Calculated properties

## Ta5VCN5 in P3m1, neutral vacant C site (Va_C), 48-atom host supercell, chemical potentials taken from the elemental phases
HSE06 results
remark: doubtful: it includes the strain energy of another functional's geometry
formation energy: 1.83 eV

## Hf4CN3 in P4/mmm, neutral N-on-C antisite, 32-atom cell, from the pure elements
PBEsol results
formation energy: -1.61 eV

## V6WO12 in R-3, neutral O vacancy (4-fold site), 38-atom cell, from the pure elements
r2SCAN+D3(BJ)-ATM results
formation energy: 5.19 eV

## La2MnRh4Ge3 in P-4m2, neutral Mn-on-La antisite (MnLa), 30-atom host supercell, chemical potentials taken from the elemental phases
PET-OMat-S (machine-learned potential) results
remark: not the ground state
formation energy: 3.57 eV

## Nb2TiC3 in C2/m, neutral Ti-on-Nb antisite (site 2 of 3), 36-atom cell, from the pure elements
PBEsol results
formation energy: -0.64 eV

## La6In2NO in Fm-3m, neutral vacant La site (VLa), 40-atom host supercell, chemical potentials taken from the elemental phases
HSE06 results
remark: doubtful: it includes the strain energy of another functional's geometry
formation energy: 2.15 eV

## Ti3TaAl2N2 in P3m1, neutral Ta-on-Ti antisite (TaTi) (site 2 of 3), 32-atom host supercell, chemical potentials taken from the elemental phases
HSE06 results
remark: doubtful: it includes the strain energy of another functional's geometry
formation energy: 0.79 eV

## Cs5AgO2Te in P4/mmm, neutral vacant Ag site (VAg), 36-atom host supercell, chemical potentials taken from the elemental phases
r2SCAN+D4 results
formation energy: 1.97 eV

## In2Al2N3As in Pm, neutral Al vacancy (site 3 of 4), 32-atom cell, from the pure elements
MS0 results
remark: doubtful: it includes the strain energy of another functional's geometry
formation energy: 5.64 eV

## GaBP2 in Pmc21, neutral Ga self-interstitial (Ga_i), 32-atom host supercell, chemical potentials taken from the elemental phases
PET-OMat-S+D3(BJ) (machine-learned potential) results
formation energy: 3.29 eV

## Rb2CuF5 in P4/mmm, neutral Cu self-interstitial (Cu_i), 32-atom host supercell, chemical potentials taken from the elemental phases
SevenNet-0+D3(BJ) (machine-learned potential) results
formation energy: -1.96 eV

## Mn2RuC6N6 in P-31m, neutral N vacancy, 30-atom cell, from the pure elements
PET-OMat-S (machine-learned potential) results
formation energy: 3.75 eV

## Ga7NP2As4 in P1, neutral vacant Ga site (VGa) (site 3 of 7), 28-atom host supercell, chemical potentials taken from the elemental phases
r2SCAN+D3(BJ)-ATM results
formation energy: 3.81 eV

## Hf5ZrN5 in C2/m, neutral O interstitial, 44-atom cell, from the pure elements
HSE06 results
remark: doubtful: it includes the strain energy of another functional's geometry
formation energy: -4.11 eV

## CaYIr4 in F-43m, neutral H interstitial (H_i), 24-atom host supercell, chemical potentials taken from the elemental phases
PBEsol results
formation energy: 0.13 eV

## La3ZnO in Imma, neutral vacant O site (VO), 30-atom host supercell, chemical potentials taken from the elemental phases
LDA results
remark: doubtful: it includes the strain energy of another functional's geometry
formation energy: 6.96 eV

## Ga3AlP2As2 in Amm2, neutral O interstitial (O_i), 32-atom host supercell, chemical potentials taken from the elemental phases
HSE06 results
remark: doubtful: it includes the strain energy of another functional's geometry
formation energy: -1.81 eV

## La2Ru2Zn in C2/m, neutral La-on-Ru antisite (LaRu), 30-atom host supercell, chemical potentials taken from the elemental phases
PBEsol results
formation energy: 1.00 eV

## Hf2Sn2S3Se5 in P3m1, neutral Hf self-interstitial (Hf_i), 36-atom host supercell, chemical potentials taken from the elemental phases
r2SCAN+D3(BJ) results
formation energy: -2.54 eV

## TiNb5Al2C4 in P-3m1, neutral Al-on-C antisite (next to 6 Nb), 48-atom cell, from the pure elements
SG4 results
remark: doubtful: it includes the strain energy of another functional's geometry
formation energy: 5.38 eV

## Cd7ZnS8 in Imm2, neutral vacant Cd site (VCd) (site 4 of 4), 32-atom host supercell, chemical potentials taken from the elemental phases
HSE06 results
remark: doubtful: it includes the strain energy of another functional's geometry
formation energy: 3.85 eV

## LuCu2Si2 in I4/mmm, neutral Cu-on-Si antisite, 25-atom cell, from the pure elements
r2SCAN results
formation energy: 1.06 eV

## BaSrAu4 in P6/mmm, neutral Sr vacancy, 24-atom cell, from the pure elements
r2SCAN+D4 results
formation energy: 3.48 eV

## scandium monoantimonide in P63/mmc, neutral Ar interstitial (Ar_i), 32-atom simulation cell, Sb-rich chemical potentials
PET-OMat-S (machine-learned potential) results
formation energy: 4.38 eV